LAK run on monoclinic Ge11Si (C2), neutral vacant Ge site (VGe) (site 4 of 6), 48-atom cell, Si-rich (remark: doubtful: it includes the strain energy of another functional's geometry) finished: ΔEf = 2.73 eV
PBEsol run on hexagonal Zr2HfN3 (P-6m2), neutral interstitial N (N(i)), 48-atom cell, from the pure elements finished: ΔEf = 2.78 eV
PBEsol run on zircon-type CrLuO4, neutral vacant Cr site (VCr), 36-atom cell, from the pure elements finished: ΔEf = 9.13 eV
PBEsol run on Sc5RhAu4 (P4/mmm), neutral Sc-on-Au antisite (8-fold site), 40-atom cell, from the pure elements finished: ΔEf = 1.87 eV
r2SCAN run on monoclinic Al2In3NP4 (Cm), neutral interstitial Al (Al(i)), 30-atom cell, from the pure elements finished: ΔEf = 0.92 eV
r2SCAN+D3(BJ)-ATM run on orthorhombic GaKSb4 (Pnma), neutral vacant K site (VK), 48-atom cell, from the pure elements finished: ΔEf = 2.41 eV
r2SCAN run on tetragonal Sn5In4 (I4/mmm), neutral vacant Sn site (VSn) (next to 6 In and 6 Sn), 27-atom cell, In-rich finished: ΔEf = 0.23 eV
HSE06 run on tetragonal Zn4MgCa2Ge3 (P-4m2), neutral vacant Ca site (VCa), 30-atom cell, from the pure elements (remark: doubtful: it includes the strain energy of another functional's geometry) finished: ΔEf = 2.72 eV
SevenNet-0 (machine-learned potential) run on tetragonal Al2HfSc9 (P4/mmm), neutral vacant Sc site (VSc) (site 1 of 4), 24-atom cell, from the pure elements finished: ΔEf = 1.55 eV
MACE-MPA-0 (machine-learned potential) run on orthorhombic LaBaNO (Pmc21), neutral interstitial N (N(i)), 32-atom cell, from the pure elements (remark: doubtful: it relaxed to a cell whose proportions differ from the given one's by over 8%) finished: ΔEf = 0.01 eV
r2SCAN+SOC run on monoclinic Bi4Ba3Li4 (C2/m), neutral interstitial Ba (Ba(i)), 33-atom cell, from the pure elements (remark: doubtful: it includes the strain energy of another functional's geometry) finished: ΔEf = 0.84 eV
LDA run on rhombohedral AlKC2O6 (R-3), neutral vacant Al site (VAl), 40-atom cell, from the pure elements (remark: doubtful: it includes the strain energy of another functional's geometry) finished: ΔEf = 12.75 eV